{"compound": "monoclinic Al10Si2O19", "space_group": "Pm", "method": "Boltzmann equation in r2SCAN+rVV10", "fractional contribution of intermode tunnelling to κph at T = 300 K from the phonon Boltzmann equation in r2SCAN [%]": 3.90, "anisotropy factor κ_lat(max)/κ_lat(min) at T = 300 K from the BTE with the r2SCAN meta-GGA": 4.96, "κ_lat along the lowest-conductivity axis (T = 300 K, BTE, r²SCAN) [W/(m·K)]": 6.79, "average phonon linewidth-to-frequency ratio at 300 K from the Boltzmann transport equation with r2SCAN [%]": 0.85, "BTE-calculated mean phonon thermal conductivity κph at 300 K using the r²SCAN functional [W/(m·K)]": 16.11, "mean phonon thermal conductivity κph at 300 K and 20 nm grain size calculated using r2SCAN with van der Waals corrections [W/(m·K)]": 7.14}
{"compound": "monoclinic SnSe3", "space_group": "P2_1/m", "method": "optB86b-vdW", "net magnetization [Bohr magnetons per atom]": 0.00}